[ωB97M-V//ωB97X-D3(BJ)] removal of SiH₃ from gaseous ZnH(SiH₃) to leave ZnH (remark: not checked against measurements): 0 K bond dissociation energy = 2.98 eV
[r2SCAN-D4//ωB97X-D3(BJ)] the gas-phase dissociation Zr(NCO)(OMe)3 → Zr(OMe)3 + NCO (remark: not checked against measurements): 0 K bond dissociation energy = 5.10 eV
[B2GP-PLYP-D3(BJ)//ωB97X-D3(BJ)] PbCl₂ + Cl channel of gas-phase PbCl₃ dissociation (remark: not checked against measurements): 0 K bond dissociation energy = 0.99 eV
[r2SCAN-D4//ωB97X-D3(BJ)] Mo(NH₂) + Cl channel of gas-phase MoCl(NH₂) dissociation (remark: not checked against measurements; a structure keeps a stray imaginary mode): 0 K bond dissociation energy = 4.46 eV
[r2SCAN-D4//ωB97X-D3(BJ)] the gas-phase dissociation NbO(OH) → Nb(OH) + O (remark: not checked against measurements): 0 K bond dissociation energy = 7.52 eV
[B2GP-PLYP-D3(BJ)//ωB97X-D3(BJ)] CH₃CFCH₃ + F channel of gas-phase CH₃CF₂CH₃ dissociation, parent molecule: 2,2-difluoropropane (remark: not checked against measurements): 0 K bond dissociation energy = 5.11 eV
[ωB97M-V//ωB97X-D3(BJ)] gas-phase dissociation Si(allyl)Cl3 → Si(allyl)Cl2 + Cl (remark: not checked against measurements): 0 K bond dissociation energy = 4.86 eV
[B2GP-PLYP-D3(BJ)//ωB97X-D3(BJ)] gas-phase dissociation Te(NMe2)(OH) → Te(OH) + NMe2 (remark: not checked against measurements): 0 K bond dissociation energy = 2.00 eV
[CCSD(T)//ωB97X-D3(BJ)] Cu(NH₃) + Cl channel of gas-phase CuCl(NH₃) dissociation (remark: not checked against measurements): 0 K bond dissociation energy = 5.08 eV
[ωB97M-V//ωB97X-D3(BJ)] gas-phase dissociation SiH(NMe2)2 → Si(NMe2)2 + H (remark: not checked against measurements): 0 K bond dissociation energy = 1.73 eV
[CCSD(T)//ωB97X-D3(BJ)] bond scission in a free Bi(NH₂) molecule yielding Bi and NH₂ (remark: not checked against measurements): 0 K bond dissociation energy = 1.92 eV
[PBE0-D3(BJ)//ωB97X-D3(BJ)] gas-phase dissociation SnMe2(NMe2) → SnMe2 + NMe2 (remark: not checked against measurements): 0 K bond dissociation energy = 1.56 eV
[CCSD(T)//ωB97X-D3(BJ)] the gas-phase dissociation GeF(OH)2 → Ge(OH)2 + F (remark: not checked against measurements): 0 K bond dissociation energy = 3.10 eV
[r2SCAN-D4//ωB97X-D3(BJ)] InF + I channel of gas-phase InFI dissociation (remark: not checked against measurements): 0 K bond dissociation energy = 0.94 eV
[PBE0-D3(BJ)//ωB97X-D3(BJ)] gas-phase dissociation Htriaz → CH3CHNNNHCH(CH3)2 + CH3, parent molecule: 1,3-diisopropyltriazene (remark: not checked against measurements): 0 K bond dissociation energy = 2.83 eV
[PBE0-D3(BJ)//ωB97X-D3(BJ)] gas-phase dissociation BCl(NMe2)2 → BCl(NMe2) + NMe2 (remark: not checked against measurements): 0 K bond dissociation energy = 4.56 eV
[ωB97M-V//ωB97X-D3(BJ)] gas-phase dissociation Me2S → SMe + CH3, parent molecule: dimethyl sulfide (remark: not checked against measurements): 0 K bond dissociation energy = 3.11 eV
[r2SCAN-D4//ωB97X-D3(BJ)] gas-phase dissociation HfCl3(OPh) → HfCl3 + OPh (remark: not checked against measurements): 0 K bond dissociation energy = 4.45 eV
[B2GP-PLYP-D3(BJ)//ωB97X-D3(BJ)] the gas-phase dissociation Si(nPr)(OMe)3 → Si(nPr)(OMe)2 + OCH3 (remark: not checked against measurements): 0 K bond dissociation energy = 5.23 eV
[r2SCAN-D4//ωB97X-D3(BJ)] dissociation of an isolated Fe(allyl) molecule into atomic iron and an allyl radical (remark: not checked against measurements; a ground state's spin is unsure): 0 K bond dissociation energy = 1.70 eV
[B2GP-PLYP-D3(BJ)//ωB97X-D3(BJ)] gas-phase dissociation WPhF5 → WF5 + Ph (remark: not checked against measurements): 0 K bond dissociation energy = 2.68 eV
[ωB97M-V//ωB97X-D3(BJ)] AlF₂(C₂H₄) + F channel of gas-phase AlF₃(C₂H₄) dissociation (remark: not checked against measurements): 0 K bond dissociation energy = 6.24 eV
[CCSD(T)//ωB97X-D3(BJ)] unimolecular decomposition of Si₂H₆ to 2 SiH₃ in the gas phase (remark: not checked against measurements): 0 K bond dissociation energy = 3.23 eV
[CCSD(T)//ωB97X-D3(BJ)] gas-phase dissociation PH2(NMe2) → PH2 + NMe2 (remark: not checked against measurements): 0 K bond dissociation energy = 2.80 eV